[r2SCAN+rVV10] a-Si3N4 surface model with 4.3 NH2 sites and 4.3 NH sites per nm², etch step (*N)2SiF2 + HCl(g) → (*N)SiClF2 + *NH (HCl breaking the Si-N back bond; once the site has reacted with 1 HF), cleavage of the 1.71 Å bond of the Si initially coordinated by F at 1.59 and 1.60 Å and N at 1.71 and 1.73 Å, cell area 1.16 nm² (remark: one patch of a glass that a learned potential made; one site of one small amorphous model; the surface is metastable, as it has a lower form): highest occupied level of the slab relative to the vacuum level before reaction = -5.00 eV, E_LUMO − E_vac of the slab before reaction = -1.09 eV
[r2SCAN+rVV10] Si(100)-(2×1), with one Cl on each dimer atom, etch step (*Si)2(*SiCl)SiCl + CF3(g) → (*Si)2SiCl(CF3) + *SiCl• (CF3• breaking the Si-Si dimer bond), 1.18 nm² cell (remark: its k-points omit Γ, so the gap may be too wide): highest occupied level of the slab relative to the vacuum level before reaction = -6.21 eV, E_LUMO − E_vac of the slab before reaction = -4.71 eV
[r2SCAN+rVV10] α-cristobalite SiO2(101) surface with 4.9 single silanol groups/nm², reaction O-Zr(NMe2)3* + H2 → O-ZrH(NMe2)2* + HNMe2 (co-reactant's ligand exchange; following O-H* + Zr(NMe2)4 → O-Zr(NMe2)3* + HNMe2; the grafted Zr is bonded to one O and one OH of the surface), lateral cell size 1.63 nm² (remark: the starting surface has a lower form): energy of the slab's highest occupied state with respect to vacuum after reaction and desorption of any gaseous byproduct = -5.19 eV, vacuum-aligned lowest empty level of the slab after reaction and purge of any gaseous product = -1.20 eV, change in outward dipole moment per cell from the pre-reaction to the post-reaction surface (any gaseous product removed) = -0.06 e Å
[r2SCAN+rVV10] Si0.5Ge0.5(100)-(2×1), with one Cl on each dimer atom, etch step (*Si)2SiCl2 + H(g) → (*Si)SiHCl2 + *Si• (H• breaking the Si-Si back bond; once the site has reacted with 1 Cl2), at a site with one Si that starts bonded to Cl at 2.04, Cl at 2.06, Si at 2.33 and Si at 2.33 Å, whose 2.33 Å bond breaks, 1.22 nm² cell (remark: includes the strain of a crowded layer; its k-points omit Γ, so the gap may be too wide; one random arrangement of the alloy): highest occupied level of the slab relative to the vacuum level before reaction = -6.28 eV, E_LUMO − E_vac of the slab before reaction = -4.85 eV, E_HOMO − E_vac of the slab (after the step, any gaseous product desorbed) = -5.89 eV, lowest unoccupied eigenvalue of the reacted slab, referenced to the vacuum level, with no gas-phase products present = -4.95 eV